How well do first-principles methods describe Zr4Ni2N (Fd-3m)?

### Lattice constant a
| source | value | notes |
|---|---|---|
| r²SCAN | 12.19 Å | calculated |
| measured | 12.17 Å | eta (filled Ti2Ni type) |